Simulation summary

tetragonal TiCrN₂ (space group P4/mmm, No. 123), (110) surface, t_film = 8.3 Å; GGA-PBEsol; E_vac − E_F: 3.41 eV